Relaxed structures from a DFT study of BaF2 (Fm-3m); fluorite-type structure, in shear on (111) along [11-2]

They can include metastable forms, forms that only their symmetry keeps from distorting, and reference structures, such as a clean host or a free molecule. Many lattices were held, and may come from another functional.

The crystal (BaF2), relaxed in r2SCAN with its shear strain held at 1.4% and its other strains free:
{"group": "C2/m", "cell": {"a": 7.554, "b": 4.381, "c": 4.409, "beta": 125.47}, "sites": [["Ba", "2a", 0, 0, 0], ["F", "4i", 0.2494, 0, 0.7487]]}

The crystal (BaF2), relaxed in r2SCAN with its shear strain held at 3.5% and its other strains free:
{"group": "C2/m", "cell": {"a": 7.506, "b": 4.383, "c": 4.452, "beta": 125.8}, "sites": [["Ba", "2a", 0, 0, 0], ["F", "4i", 0.2485, 0, 0.747]]}

The crystal (BaF2), relaxed in r2SCAN with its shear strain held at 7% and its other strains free:
{"group": "C2/m", "cell": {"a": 7.434, "b": 4.388, "c": 4.526, "beta": 126.45}, "sites": [["Ba", "2a", 0, 0, 0], ["F", "4i", 0.2471, 0, 0.7446]]}

The crystal (BaF2), relaxed in r2SCAN with its shear strain held at 10.5% and its other strains free:
{"group": "C2/m", "cell": {"a": 7.371, "b": 4.393, "c": 4.6, "beta": 127.21}, "sites": [["Ba", "2a", 0, 0, 0], ["F", "4i", 0.2458, 0, 0.7427]]}

The crystal (BaF2), relaxed in r2SCAN with its shear strain held at 14% and its other strains free:
{"group": "C2/m", "cell": {"a": 7.316, "b": 4.399, "c": 4.677, "beta": 128.03}, "sites": [["Ba", "2a", 0, 0, 0], ["F", "4i", 0.2449, 0, 0.7414]]}

The crystal (BaF2), relaxed in r2SCAN with its shear strain held at 17.5% and its other strains free:
{"group": "C2/m", "cell": {"a": 7.273, "b": 4.404, "c": 4.757, "beta": 128.95}, "sites": [["Ba", "2a", 0, 0, 0], ["F", "4i", 0.2441, 0, 0.7406]]}

The crystal (BaF2), relaxed in r2SCAN with its shear strain held at 21% and its other strains free:
{"group": "C2/m", "cell": {"a": 7.246, "b": 4.407, "c": 4.84, "beta": 129.96}, "sites": [["Ba", "2a", 0, 0, 0], ["F", "4i", 0.2432, 0, 0.7401]]}

The crystal (BaF2), relaxed in r2SCAN with its shear strain held at 24.5% and its other strains free:
{"group": "C2/m", "cell": {"a": 7.238, "b": 4.409, "c": 4.929, "beta": 131.06}, "sites": [["Ba", "2a", 0, 0, 0], ["F", "4i", 0.2426, 0, 0.7405]]}

The crystal (BaF2), relaxed in r2SCAN with its shear strain held at 28% and its other strains free:
{"group": "C2/m", "cell": {"a": 7.259, "b": 4.405, "c": 5.028, "beta": 132.27}, "sites": [["Ba", "2a", 0, 0, 0], ["F", "4i", 0.242, 0, 0.7412]]}

The crystal (BaF2), relaxed in r2SCAN with its shear strain held at 31.5% and its other strains free:
{"group": "C2/m", "cell": {"a": 7.308, "b": 4.399, "c": 5.133, "beta": 133.58}, "sites": [["Ba", "2a", 0, 0, 0], ["F", "4i", 0.2416, 0, 0.7428]]}

The crystal (BaF2), relaxed in r2SCAN with its shear strain held at 35% and its other strains free:
{"group": "C2/m", "cell": {"a": 7.393, "b": 4.39, "c": 5.227, "beta": 134.77}, "sites": [["Ba", "2a", 0, 0, 0], ["F", "4i", 0.0037, 0.5, 0.7449]]}

The crystal (BaF2), relaxed in r2SCAN with its shear strain held at 38.5% and its other strains free:
{"group": "C2/m", "cell": {"a": 7.221, "b": 4.267, "c": 5.66, "beta": 127.39}, "sites": [["Ba", "2a", 0, 0, 0], ["F", "4i", 0.06, 0.5, 0.7942]]}

The crystal (BaF2), relaxed in r2SCAN with its shear strain held at 36.75% and its other strains free:
{"group": "C2/m", "cell": {"a": 7.408, "b": 4.384, "c": 5.199, "beta": 134.19}, "sites": [["Ba", "2a", 0, 0, 0], ["F", "4i", 0.0047, 0.5, 0.2635]]}

The crystal (BaF2), relaxed in r2SCAN with its shear strain held at 37.62% and its other strains free:
{"group": "C2/m", "cell": {"a": 7.219, "b": 4.287, "c": 5.567, "beta": 128.52}, "sites": [["Ba", "2a", 0, 0, 0], ["F", "4i", 0.0542, 0.5, 0.7895]]}

The crystal (BaF2), relaxed in r2SCAN with its shear strain held at 36.75% and its other strains free:
{"group": "C2/m", "cell": {"a": 7.23, "b": 4.313, "c": 5.461, "beta": 129.94}, "sites": [["Ba", "2a", 0, 0, 0], ["F", "4i", 0.0468, 0.5, 0.7835]]}

The crystal (BaF2), relaxed in r2SCAN with its shear strain held at 35.88% and its other strains free:
{"group": "C2/m", "cell": {"a": 7.414, "b": 4.387, "c": 5.213, "beta": 134.58}, "sites": [["Ba", "2a", 0, 0, 0], ["F", "4i", 0.0041, 0.5, 0.2628]]}

The crystal (BaF2), relaxed in r2SCAN with its shear strain held at 35.88% and its other strains free:
{"group": "C2/m", "cell": {"a": 7.252, "b": 4.346, "c": 5.342, "beta": 131.66}, "sites": [["Ba", "2a", 0, 0, 0], ["F", "4i", 0.0362, 0.5, 0.7749]]}

The crystal (BaF2), relaxed in PBEsol with its shear strain held at 1.4% and its other strains free:
{"group": "C2/m", "cell": {"a": 7.486, "b": 4.341, "c": 4.37, "beta": 125.46}, "sites": [["Ba", "2a", 0, 0, 0], ["F", "4i", 0.2494, 0, 0.7487]]}

The crystal (BaF2), relaxed in PBEsol with its shear strain held at 3.5% and its other strains free:
{"group": "C2/m", "cell": {"a": 7.44, "b": 4.342, "c": 4.413, "beta": 125.77}, "sites": [["Ba", "2a", 0, 0, 0], ["F", "4i", 0.2484, 0, 0.7468]]}

The crystal (BaF2), relaxed in PBEsol with its shear strain held at 7% and its other strains free:
{"group": "C2/m", "cell": {"a": 7.37, "b": 4.345, "c": 4.487, "beta": 126.41}, "sites": [["Ba", "2a", 0, 0, 0], ["F", "4i", 0.2471, 0, 0.7446]]}

The crystal (BaF2), relaxed in PBEsol with its shear strain held at 10.5% and its other strains free:
{"group": "C2/m", "cell": {"a": 7.309, "b": 4.348, "c": 4.563, "beta": 127.17}, "sites": [["Ba", "2a", 0, 0, 0], ["F", "4i", 0.2458, 0, 0.7429]]}

The crystal (BaF2), relaxed in PBEsol with its shear strain held at 14% and its other strains free:
{"group": "C2/m", "cell": {"a": 7.26, "b": 4.351, "c": 4.641, "beta": 128.01}, "sites": [["Ba", "2a", 0, 0, 0], ["F", "4i", 0.2447, 0, 0.7417]]}

The crystal (BaF2), relaxed in PBEsol with its shear strain held at 17.5% and its other strains free:
{"group": "C2/m", "cell": {"a": 7.22, "b": 4.353, "c": 4.722, "beta": 128.92}, "sites": [["Ba", "2a", 0, 0, 0], ["F", "4i", 0.2438, 0, 0.7409]]}

The crystal (BaF2), relaxed in PBEsol with its shear strain held at 21% and its other strains free:
{"group": "C2/m", "cell": {"a": 7.2, "b": 4.353, "c": 4.809, "beta": 129.92}, "sites": [["Ba", "2a", 0, 0, 0], ["F", "4i", 0.243, 0, 0.7407]]}

The crystal (BaF2), relaxed in PBEsol with its shear strain held at 24.5% and its other strains free:
{"group": "C2/m", "cell": {"a": 7.195, "b": 4.352, "c": 4.899, "beta": 131.0}, "sites": [["Ba", "2a", 0, 0, 0], ["F", "4i", 0.2423, 0, 0.741]]}

The crystal (BaF2), relaxed in PBEsol with its shear strain held at 28% and its other strains free:
{"group": "C2/m", "cell": {"a": 7.213, "b": 4.348, "c": 4.997, "beta": 132.16}, "sites": [["Ba", "2a", 0, 0, 0], ["F", "4i", 0.2416, 0, 0.7418]]}

The crystal (BaF2), relaxed in PBEsol with its shear strain held at 31.5% and its other strains free:
{"group": "C2/m", "cell": {"a": 7.261, "b": 4.338, "c": 5.105, "beta": 133.4}, "sites": [["Ba", "2a", 0, 0, 0], ["F", "4i", 0.2411, 0, 0.7437]]}

The crystal (BaF2), relaxed in PBEsol with its shear strain held at 35% and its other strains free:
{"group": "C2/m", "cell": {"a": 7.335, "b": 4.33, "c": 5.215, "beta": 134.63}, "sites": [["Ba", "2a", 0, 0, 0], ["F", "4i", 0.0056, 0.5, 0.7464]]}

The crystal (BaF2), relaxed in PBEsol with its shear strain held at 38.5% and its other strains free:
{"group": "C2/m", "cell": {"a": 7.2, "b": 4.279, "c": 5.381, "beta": 131.61}, "sites": [["Ba", "2a", 0, 0, 0], ["F", "4i", 0.038, 0.5, 0.776]]}

The crystal (BaF2), relaxed in PBEsol with its shear strain held at 36.75% and its other strains free:
{"group": "C2/m", "cell": {"a": 7.386, "b": 4.322, "c": 5.192, "beta": 134.33}, "sites": [["Ba", "2a", 0, 0, 0], ["F", "4i", 0.008, 0.5, 0.7486]]}

The crystal (BaF2), relaxed in PBEsol with its shear strain held at 35.88% and its other strains free:
{"group": "C2/m", "cell": {"a": 7.361, "b": 4.325, "c": 5.205, "beta": 134.48}, "sites": [["Ba", "2a", 0, 0, 0], ["F", "4i", 0.0068, 0.5, 0.7476]]}

The crystal (BaF2), relaxed in PBEsol with its shear strain held at 35.88% and its other strains free:
{"group": "C2/m", "cell": {"a": 7.245, "b": 4.314, "c": 5.266, "beta": 133.41}, "sites": [["Ba", "2a", 0, 0, 0], ["F", "4i", 0.2401, 0, 0.7627]]}

The crystal (BaF2), relaxed in RPBE with its shear strain held at 1.4% and its other strains free:
{"group": "C2/m", "cell": {"a": 7.756, "b": 4.494, "c": 4.528, "beta": 125.42}, "sites": [["Ba", "2a", 0, 0, 0], ["F", "4i", 0.2497, 0, 0.7495]]}

The crystal (BaF2), relaxed in RPBE with its shear strain held at 3.5% and its other strains free:
{"group": "C2/m", "cell": {"a": 7.711, "b": 4.487, "c": 4.576, "beta": 125.68}, "sites": [["Ba", "2a", 0, 0, 0], ["F", "4i", 0.2489, 0, 0.748]]}

The crystal (BaF2), relaxed in RPBE with its shear strain held at 7% and its other strains free:
{"group": "C2/m", "cell": {"a": 7.644, "b": 4.48, "c": 4.658, "beta": 126.25}, "sites": [["Ba", "2a", 0, 0, 0], ["F", "4i", 0.2478, 0, 0.7463]]}

The crystal (BaF2), relaxed in RPBE with its shear strain held at 10.5% and its other strains free:
{"group": "C2/m", "cell": {"a": 7.592, "b": 4.47, "c": 4.745, "beta": 126.92}, "sites": [["Ba", "2a", 0, 0, 0], ["F", "4i", 0.2469, 0, 0.7456]]}

The crystal (BaF2), relaxed in RPBE with its shear strain held at 14% and its other strains free:
{"group": "C2/m", "cell": {"a": 7.555, "b": 4.459, "c": 4.838, "beta": 127.67}, "sites": [["Ba", "2a", 0, 0, 0], ["F", "4i", 0.2461, 0, 0.7455]]}

The crystal (BaF2), relaxed in RPBE with its shear strain held at 17.5% and its other strains free:
{"group": "C2/m", "cell": {"a": 7.53, "b": 4.448, "c": 4.935, "beta": 128.48}, "sites": [["Ba", "2a", 0, 0, 0], ["F", "4i", 0.2454, 0, 0.746]]}

The crystal (BaF2), relaxed in RPBE with its shear strain held at 21% and its other strains free:
{"group": "C2/m", "cell": {"a": 7.519, "b": 4.435, "c": 5.038, "beta": 129.32}, "sites": [["Ba", "2a", 0, 0, 0], ["F", "4i", 0.2447, 0, 0.7473]]}

The crystal (BaF2), relaxed in RPBE with its shear strain held at 24.5% and its other strains free:
{"group": "C2/m", "cell": {"a": 7.52, "b": 4.419, "c": 5.149, "beta": 130.08}, "sites": [["Ba", "2a", 0, 0, 0], ["F", "4i", 0.2442, 0, 0.7495]]}

The crystal (BaF2), relaxed in RPBE with its shear strain held at 31.5% and its other strains free:
{"group": "C2/m", "cell": {"a": 7.449, "b": 4.368, "c": 5.445, "beta": 129.1}, "sites": [["Ba", "2a", 0, 0, 0], ["F", "4i", 0.2432, 0, 0.7704]]}

The crystal (BaF2), relaxed in RPBE with its shear strain held at 29.75% and its other strains free:
{"group": "C2/m", "cell": {"a": 7.473, "b": 4.385, "c": 5.351, "beta": 129.81}, "sites": [["Ba", "2a", 0, 0, 0], ["F", "4i", 0.2435, 0, 0.763]]}

The crystal (BaF2), relaxed in RPBE with its shear strain held at 28.88% and its other strains free:
{"group": "C2/m", "cell": {"a": 7.484, "b": 4.392, "c": 5.308, "beta": 130.07}, "sites": [["Ba", "2a", 0, 0, 0], ["F", "4i", 0.2436, 0, 0.7594]]}

The crystal (BaF2), relaxed in RPBE with its shear strain held at 28% and its other strains free:
{"group": "C2/m", "cell": {"a": 7.495, "b": 4.398, "c": 5.275, "beta": 130.14}, "sites": [["Ba", "2a", 0, 0, 0], ["F", "4i", 0.2437, 0, 0.757]]}

The crystal (BaF2), relaxed in RPBE with its shear strain held at 26.73% and its other strains free:
{"group": "C2/m", "cell": {"a": 7.503, "b": 4.405, "c": 5.228, "beta": 130.13}, "sites": [["Ba", "2a", 0, 0, 0], ["F", "4i", 0.2439, 0, 0.7542]]}
